Within r²SCAN, Ti5GeSb2 (I4/mcm, no. 140) is found to have a single-crystal elastic constant C11 of 248 GPa, a single-crystal elastic constant C12 of 95.5 GPa, a single-crystal elastic constant C13 of 68.3 GPa, a single-crystal elastic constant C33 of 215 GPa, a single-crystal elastic constant C44 of 55.8 GPa and a single-crystal elastic constant C66 of 88.7 GPa. ScCrPt6 (P4/mmm, no. 123) was studied in r²SCAN, where its free-carrier plasma frequency equals 3.58 eV, its √⟨v_F²⟩ equals 2.74 ×10⁵ m/s, its λ × ρ_0 equals 12.2 ×10⁻¹⁶ Ω m², its ħω_p,min equals 2.77 eV, its ω_p,max equals 3.93 eV and its product of bulk resistivity and mean free path (ρ_0λ) along the optimal axis equals 10.2 ×10⁻¹⁶ Ω m². K2Cu3P4O12F4 (P21/c, no. 14) was studied in r²SCAN, where its single-crystal elastic constant C11 equals 65.3 GPa, its single-crystal elastic constant C12 equals 19.3 GPa, its single-crystal elastic constant C13 equals 18.7 GPa, its single-crystal elastic constant C22 equals 84.9 GPa, its single-crystal elastic constant C23 equals 27.2 GPa and its single-crystal elastic constant C33 equals 60.0 GPa. La3Se2S (I4/mmm, no. 139) was studied in r²SCAN+rVV10, where its average La Bader charge equals 1.55 e, its average Se Bader charge equals -1.52 e and its average S Bader charge equals -1.60 e. KCdTiCl6 (C2/c, no. 15) was studied in r²SCAN+U+rVV10, where its E_f equals -1.80 eV per atom. Within r²SCAN, Y2In (P-62m, no. 189) is found to have an electron occupation of the 4d subshell per yttrium atom of 1.9, a centroid of the occupied Y 4d PDOS (E_F = 0) of -1.28 eV, an electron occupation of the 5s subshell per indium atom of 1.2, a centroid of the occupied In 5s PDOS (E_F = 0) of -5.62 eV, an electron occupation of the 5p subshell per indium atom of 2.6 and a centroid of the occupied In 5p PDOS (E_F = 0) of -1.51 eV. Zr3Ni7As4 (C2/m, no. 12) was studied in r²SCAN, where its interband part of Im ε(ω) at a photon energy of 3 eV equals 15 and its interband part of Im ε(ω) at a photon energy of 5 eV equals 9.1. Within r²SCAN, Sr5Al3F19 (I4/m, no. 87) is found to have a mean atomic volume of 13.1 Å3/atom. Within r²SCAN, Y5AgSn3 (P63/mcm, no. 193) is found to have a net spin moment of 0.17 μ_B/atom. Within r²SCAN, Mg3MoPt12 (P4/mmm, no. 123) is found to have an absolute local spin moment on Mo including SOC of 0.45 Bohr magnetons. Fr2NaAcBr6 (Fm-3m, no. 225) was studied in HSE06, where its theoretical minimum vertical gap between the valence and conduction bands equals 5.28 eV, its bandgap calculated with spin–orbit coupling (SOC) equals 5.18 eV and its theoretical E_g^dir (with SOC) equals 5.18 eV. Within r²SCAN+rVV10, C8H5FeNO2S (P21/m) is found to have a mean Bader basin volume V_Bader of N of 17.1 Å^3, a mean Bader basin volume V_Bader of H of 5.9 Å^3, a mean Bader basin volume V_Bader of Fe of 8.9 Å^3, a mean Bader basin volume V_Bader of C of 10.3 Å^3, a mean Bader basin volume V_Bader of O of 19.5 Å^3 and a mean Bader basin volume V_Bader of S of 32.8 Å^3. Hf3RhCu2 (Cmmm, no. 65) was studied in r²SCAN, where its resistivity × MFP, worst axis equals 16.4 ×10⁻¹⁶ Ω m². RbBiZn2Br8 (R-3, no. 148) was studied in r²SCAN+rVV10, where its mean Bader basin volume V_Bader of Rb equals 31.4 Å^3, its mean Bader basin volume V_Bader of Bi equals 22.0 Å^3, its mean Bader basin volume V_Bader of Zn equals 13.8 Å^3 and its mean Bader basin volume V_Bader of Br equals 37.2 Å^3. Ba4ZnNb3O12 (Im-3m, no. 229) was studied in r²SCAN, where its net spin moment equals 0.05 μ_B/atom. NiTc2O8 (C2/m, no. 12) was studied in r²SCAN+U+rVV10, where its mean atomic volume equals 14.8 Å3/atom.